{"formula": "C8H10N4NiO6", "sg": "P21/c", "xc": "r2SCAN+rVV10", "nickel 3d occupation number per atom": 8.3, "Ni 3d-band center vs. VBM (occupied states) [eV]": -1.15, "carbon 2p occupation number per atom": 2.6, "C 2p-band center vs. VBM (occupied states) [eV]": -5.36, "oxygen 2p occupation number per atom": 4.8, "O 2p-band center vs. VBM (occupied states) [eV]": -3.91}
{"formula": "LiSn₂IBr₄", "sg": "#12", "xc": "r2SCAN+rVV10", "tin 5s occupation number per atom": 2.0, "Sn 5s-band center vs. VBM (occupied states) [eV]": -5.25, "tin 5p occupation number per atom": 1.5, "iodine 5p occupation number per atom": 5.3, "I 5p-band center vs. VBM (occupied states) [eV]": -1.41, "bromine 4p occupation number per atom": 5.4}
{"formula": "Ca₄Ti₄GeSi₃O₂₀", "sg": "#1", "xc": "DFT-r2SCAN", "titanium 3d occupation number per atom": 1.9, "Ti 3d-band center vs. VBM (occupied states) [eV]": -3.05, "germanium 4s occupation number per atom": 0.5, "Ge 4s-band center vs. VBM (occupied states) [eV]": -6.90, "germanium 4p occupation number per atom": 1.0, "Ge 4p-band center vs. VBM (occupied states) [eV]": -4.04}
{"formula": "CaSb₂S₄", "sg": "#5", "xc": "r2SCAN+rVV10", "antimony 5s occupation number per atom": 1.8, "Sb 5s-band center vs. VBM (occupied states) [eV]": -8.33, "antimony 5p occupation number per atom": 2.4, "sulfur 3p occupation number per atom": 4.8, "S 3p-band center vs. VBM (occupied states) [eV]": -2.51}
{"formula": "lithium cerium yttrium selenide (Li₄Ce₃YSe₈)", "sg": "#166", "xc": "DFT-r2SCAN", "cerium 5d occupation number per atom": 1.8, "cerium 4f occupation number per atom": 1.2, "Ce 4f-band center vs. VBM (occupied states) [eV]": -0.27, "yttrium 4d occupation number per atom": 1.7, "selenium 4p occupation number per atom": 4.8, "Se 4p-band center vs. VBM (occupied states) [eV]": -2.90}
{"formula": "strontium zinc platinum oxide (Sr₃ZnPtO₆)", "sg": "#167", "xc": "DFT-r2SCAN", "zinc 3d occupation number per atom": 10, "Zn 3d-band center vs. VBM (occupied states) [eV]": -5.28, "platinum 5d occupation number per atom": 7.6, "Pt 5d-band center vs. VBM (occupied states) [eV]": -3.76, "oxygen 2p occupation number per atom": 5.2, "O 2p-band center vs. VBM (occupied states) [eV]": -2.70}
{"formula": "Na₃Nd(BO₃)₂", "sg": "#14", "xc": "DFT-r2SCAN", "neodymium 5d occupation number per atom": 1.2, "Nd 5d-band center vs. VBM (occupied states) [eV]": -2.77, "boron 2p occupation number per atom": 1.1, "B 2p-band center vs. VBM (occupied states) [eV]": -3.92, "oxygen 2p occupation number per atom": 5.0, "O 2p-band center vs. VBM (occupied states) [eV]": -2.23}
{"formula": "C5H6N6S4", "sg": "P-1", "xc": "r2SCAN+rVV10", "sulfur 3p occupation number per atom": 3.8, "S 3p-band center vs. VBM (occupied states) [eV]": -3.71}
{"formula": "C₁₆H₁₄ClNO", "sg": "#4", "xc": "r2SCAN+rVV10", "nitrogen 2p occupation number per atom": 3.2, "N 2p-band center vs. VBM (occupied states) [eV]": -4.28, "chlorine 3p occupation number per atom": 5.1, "Cl 3p-band center vs. VBM (occupied states) [eV]": -3.28}
{"formula": "LaVGe3", "sg": "P63/mmc", "xc": "DFT-r2SCAN", "germanium 4s occupation number per atom": 1.3, "centroid of the occupied Ge 4s PDOS (E_F = 0) [eV]": -8.69, "germanium 4p occupation number per atom": 2.7, "centroid of the occupied Ge 4p PDOS (E_F = 0) [eV]": -2.96}
{"formula": "neodymium nickel gallium selenide (Nd₃NiGaSe₇)", "sg": "#173", "xc": "DFT-r2SCAN", "neodymium 5d occupation number per atom": 1.8, "nickel 3d occupation number per atom": 8.5, "Ni 3d-band center vs. VBM (occupied states) [eV]": -2.24, "gallium 4s occupation number per atom": 1.0, "Ga 4s-band center vs. VBM (occupied states) [eV]": -7.33, "gallium 4p occupation number per atom": 1.7}
{"formula": "monoclinic praseodymium scandium borate", "xc": "DFT-r2SCAN", "oxygen 2p occupation number per atom": 4.9, "O 2p-band center vs. VBM (occupied states) [eV]": -2.69}